Compound & System & Method & Remark & Lower limit of log10 of the uptake rate on TiN(100) over that on SiO$_2$ at 150 °C & Upper estimate of the log10 relative uptake rate, TiN (100) versus SiO$_2$, at 150 °C \\
\hline
TiN(100) (bare) versus OH-terminated a-SiO$_2$ at 4.1 per nm² & initial uptake of (2,4-dimethylpentadienyl)(ethylcyclopentadienyl)ruthenium after the inhibitor ethanol (100 Pa; a full layer wherever it stays), 10 Pa precursor partial pressure & transition-state theory on optB88-vdW//r²SCAN+rVV10 (no better than guessing on published processes) & r2SCAN+rVV10 missed its lab check on sticking probabilities; first steps on ideal surfaces, not a film's selectivity; one patch of a glass that a learned potential made; the limits are for a further step that takes 1 s or no time; the slab has a lower form; this approach missed its lab check on selectivity; uptake on SiO2 is rough; uptake on TiN(100) is rough & -73.7 & -69.4 \\